Simulation summary

Compound; Space group; System; Theory; Remark; Result
near-interface H interstitial in Si3N4/Si(111); -; d = 3.1 Å from interface 2 into a-Si3N4, bonding: 2 Si (q = +1), 1 Si (q = -1); HISS; "one site in one model; one charge is only metastable; includes a wider rearrangement of the stack; not converged with the cell's size; its depth differs with its charge; the same calculation in HSE06 missed its lab check"; transition level above valence band of Si (+1/-1) 1.62 eV
2H-AlN; -; platinum incorporated on the aluminum sublattice (PtAl), charge -2, spin 1/2, about C1 symmetry, nucleus: Al with 4 N at 1.82 to 1.90 Å, 3.02 Å from the atom with the most spin; HSE06; the isotropic part lacks core polarization; "isotropic ²⁷Al hyperfine coupling a 12.5 MHz; axial ²⁷Al hyperfine coupling b (A∥ = a + 2b) 1.48 MHz"
amorphous TiSi2O6; -; one triplet O2 molecule, at one cell's bottleneck, in a ring of 3 Ti, 3 Si and 6 O atoms, centred 2.09 Å from the nearest atom of the undisturbed glass, closest contact O to O 2.54 Å, at the transition state; r2SCAN+rVV10; "a learned potential made the glass; the search can miss sites where the gas takes an electron or reacts"; "Bader charge of the molecule -0.06 e; share of the free molecule's spin that stays on it 0.97; bond length in the molecule 1.225 Å; largest displacement of an atom of the glass 0.46 Å; strain energy of the glass 0.38 eV"
ZrSiO4; I41/amd; Cu on Si's site; G₀W₀@r2SCAN + r2SCAN relaxation energies; "less sure for a partly filled d or f shell; the host's gap may be too narrow; not converged with the cell's size; not checked against measurements"; transition level above valence band (-2/-3) 6.05 eV